First-principles data

At the DFT-r2SCAN level, the complex formed by F at the C position and antisite C on the Si sublattice in 4H-silicon carbide (4H polytype, charge 0, Cs symmetry) shows an average C–C bond length over 3 bonds to the defect C of 1.576 Å, a F-Si bond distance at the defect site of 1.618 Å and a total spin moment m_spin of 1 μB.